## GaAl2PAs2 (Imm2, orthorhombic), (100) slab, 8.0 Å film
PBE results
ionization potential: 5.37 eV

## Ge2Si (I-4m2, tetragonal), (100) slab, 8.0 Å film, hydrogen-capped
revPBE results
computed band gap: 1.29 eV

## alpha-magnesium dihydride, point defect V_Mg^{0}, 48-atom cell
mBJ results
total spin moment per cell: 2 μB
largest single-site spin moment (m_max): 0.165 μB

## CuAl7 (C2/m)
r²SCAN results
density of states within about 0.4 eV of the Fermi energy: 0.352 states/eV per atom

## PbNi3SnS2 (R-3m, rhombohedral), point defect Ga_Pb, 1 in 4
rev-vdW-DF2 results
remark: doubtful: it includes the strain energy of another functional's geometry
substitutional energy: -0.10 eV

## AuCu3-type YIn3 (Pm-3m)
rVV10 results
remark: doubtful
average Fermi velocity: 6.597 10⁵ m/s

## Cu2TlTe2 (I4/mmm, tetragonal), (100) slab, 3.9 Å film
MACE-MPA-0 (machine-learned potential) results
E_surf: 0.14 J/m²

## GaAl3N4 (P-43m, cubic), point defect Pb_Al, 1 in 12
PBEsol+D3 results
remark: doubtful: it includes the strain energy of another functional's geometry
substitutional energy: 6.05 eV

## W3S4Se2 (Cm, monoclinic), sheet, 1 layer
LAK results
remark: doubtful
E_vac − E_CBM: 3.39 eV

## AuCuSn2 (P-3m1, trigonal), (11-20) slab, 6.5 Å film
PET-MAD-S 1.6 (machine-learned potential) results
E_surf: 0.83 J/m²

## HfTiSe2Te2 (Pm, monoclinic), sheet, 1 layer
r2SCAN+rVV10 results
density of states within about 0.2 eV of the Fermi energy: 0.304 states/eV per atom

## rutile-type tungsten(IV) oxide, (001) slab, 6.7 Å film
PBEsol results
density of states within about 0.2 eV of the Fermi energy: 0.162 states/eV per atom

## Pt5S2Se8 (P1, triclinic)
GFN1-xTB (tight binding) results
density of states within about 0.4 eV of the Fermi energy: 0.295 states/eV per atom

## 2H-carborundum, point defect Al_Si, under -0.5% of biaxial strain in the (0001) plane, 25% Al
TPSS results
remark: doubtful
total spin moment per cell: 0.211 μB
largest single-site spin moment (m_max): 0.095 μB

## SnSi4CGe4 (Imm2, orthorhombic)
PET-OMAD-S (machine-learned potential) results
Debye temperature Θ_D from the average sound velocity: 390.2 K

## TiTaCoAl3 (Amm2)
MACE-MPA-0 (machine-learned potential) results
heat of formation: -0.32 eV per atom